Calculated properties

- low-density a-InGaZnO4 (ρ = 4.75 g/cm³), O atom (bonded to 3 Ga; 2.97 Å from the defect) at an O vacancy holding two H (charge +2; as one H on metal and a hydroxyl; the missing O was bonded to 1 Ga and 2 Zn; nearest metals Ga at 1.8 Å, Zn at 2.5 Å, Zn at 2.8 Å, In at 3.1 Å and Ga at 3.7 Å): r2SCAN (remark: such values missed their lab check; a learned potential made the glass) NQCC C_Q for ¹⁷O 5.29 MHz, quadrupole asymmetry parameter η 0.81